First-principles data

[r²SCAN+rVV10] cubic Ba2ScTaSe6 (Fm-3m): average atomic basin volume of barium from Bader analysis = 28.5 Å³, average atomic basin volume of scandium from Bader analysis = 10.2 Å³, average atomic basin volume of tantalum from Bader analysis = 12.7 Å³, average atomic basin volume of selenium from Bader analysis = 32.1 Å³